- gas-phase ligand exchange Rh(C2H4)2(acac) + Si2H6 → RhH(C2H4)2 + CH3C(O)CHC(CH3)OSiH2SiH3, acac: acetylacetonate: ωB97X-D3(BJ) length of the new rhodium–hydrogen bond in the first reaction product 1.50 Å, Mayer bond order of the new Rh-H bond in the first product 0.97, Hirshfeld charge of Rh in the first product 0.31 e, r(Si–O) for the bond formed in the second product 1.70 Å, Mayer bond order (MBO) of the newly formed Si–O bond in the second product 1.09, Hirshfeld partial charge on Si at the reaction center of the second product 0.28 e